Calculated properties

a mean-field microkinetic model on r2SCAN+rVV10//rev-vdW-DF2 (worse than guessing on published processes) gives thermal, non-plasma ALD of ruthenium films on Ru(10-11) from the amidinate Ru(Me-amd)2(CO)2, O3 and H2 in sequence (doses: 10 Pa for 2 s then 100 Pa for 10 s then 100 Pa for 10 s, with 5 s purges, Me-amd: N,N'-dimethylacetamidinate) (remark: this model missed its lab check; the precursor already loosens a ligand as it lands; the model has no sink for the precursor's carbon, so any that stays limits growth; saturation is unsure, as dense layers rebuild the surface) a low-temperature edge of the ALD window for temperatures scanned from 50 to 400 °C of 150 °C.